Calculated properties

Mg4TaAg5 [P4/mmm]
functional: TM
remark: doubtful: it relaxed to a cell whose proportions differ from the given one's by over 8%
reflectance at 589 nm: 70.61 %
refractive index at 589 nm: 2.255
extinction coefficient at 589 nm: 4.482
refractive index at 193 nm: 0.876
extinction coefficient at 193 nm: 1.460

MoCu3 [Pmmn], on the lattice of MoNi3
functional: PBEsol
reflectance at 589 nm: 56.07 %
refractive index at 589 nm: 3.435
extinction coefficient at 589 nm: 3.407
refractive index at 193 nm: 1.176
extinction coefficient at 193 nm: 2.042

monoclinic Bi5Ga [C2/c, No. 15], pressurized to 6 GPa
functional: SOGGA
reflectance at 589 nm: 78.66 %
refractive index at 589 nm: 2.358
extinction coefficient at 589 nm: 5.738
refractive index at 193 nm: 0.344
extinction coefficient at 193 nm: 2.237

tetragonal NiScNS [P4/mmm, No. 123]
functional: PBEsol
reflectance at 589 nm: 41.62 %
refractive index at 589 nm: 1.497
extinction coefficient at 589 nm: 2.006
refractive index at 193 nm: 1.726
extinction coefficient at 193 nm: 1.558

Zn2In3MnS8 [R-3m]
functional: r2SCAN
reflectance at 589 nm: 18.75 %
refractive index at 589 nm: 2.511
extinction coefficient at 589 nm: 0.188
refractive index at 193 nm: 2.349
extinction coefficient at 193 nm: 1.854

rhombohedral Hg5MgSe6 [R32, No. 155]
functional: PBEsol
reflectance at 589 nm: 33.96 %
refractive index at 589 nm: 3.159
extinction coefficient at 589 nm: 1.356
refractive index at 193 nm: 1.682
extinction coefficient at 193 nm: 1.761

Mg4ScAg5 [P4/mmm]
functional: LAK
reflectance at 589 nm: 60.10 %
refractive index at 589 nm: 1.740
extinction coefficient at 589 nm: 3.152
refractive index at 193 nm: 0.879
extinction coefficient at 193 nm: 1.533

W8SiC3 [R-3m]
functional: AM05
reflectance at 589 nm: 53.11 %
refractive index at 589 nm: 3.122
extinction coefficient at 589 nm: 3.105
refractive index at 193 nm: 1.835
extinction coefficient at 193 nm: 2.591

tetragonal CuNb2 [I4/mcm, No. 140], same cell size and shape as Nb2Pt
functional: r2SCAN
reflectance at 589 nm: 55.95 %
refractive index at 589 nm: 3.040
extinction coefficient at 589 nm: 3.359
refractive index at 193 nm: 1.118
extinction coefficient at 193 nm: 1.821

tetragonal AlWV2 [P42/mmc, No. 131]
functional: r2SCAN
reflectance at 589 nm: 56.85 %
refractive index at 589 nm: 3.881
extinction coefficient at 589 nm: 3.486
refractive index at 193 nm: 1.214
extinction coefficient at 193 nm: 2.252

monoclinic TaMoTiC3 [C2, No. 5]
functional: MS-PBEl
reflectance at 589 nm: 41.90 %
refractive index at 589 nm: 2.643
extinction coefficient at 589 nm: 2.219
refractive index at 193 nm: 2.083
extinction coefficient at 193 nm: 2.439

cubic GaNiV6 [Pm-3, No. 200]
functional: PBEsol
reflectance at 589 nm: 65.73 %
refractive index at 589 nm: 3.213
extinction coefficient at 589 nm: 4.445
refractive index at 193 nm: 0.984
extinction coefficient at 193 nm: 2.296

tetragonal Ga2CdCoSr [P4/mmm, No. 123]
functional: r2SCAN
reflectance at 589 nm: 52.97 %
refractive index at 589 nm: 4.358
extinction coefficient at 589 nm: 2.891
refractive index at 193 nm: 1.002
extinction coefficient at 193 nm: 1.934

orthorhombic GaCuHf [Pnma, No. 62]
functional: PBEsol
reflectance at 589 nm: 43.51 %
refractive index at 589 nm: 2.942
extinction coefficient at 589 nm: 2.300
refractive index at 193 nm: 1.670
extinction coefficient at 193 nm: 2.581

Zr2Al3 [Fdd2]
functional: MS-B86bl
reflectance at 589 nm: 51.13 %
refractive index at 589 nm: 3.384
extinction coefficient at 589 nm: 2.912
refractive index at 193 nm: 1.512
extinction coefficient at 193 nm: 2.756

tetragonal Ru2TaMg [P4/mmm, No. 123]
functional: r2SCAN
reflectance at 589 nm: 50.01 %
refractive index at 589 nm: 4.403
extinction coefficient at 589 nm: 2.458
refractive index at 193 nm: 1.324
extinction coefficient at 193 nm: 2.688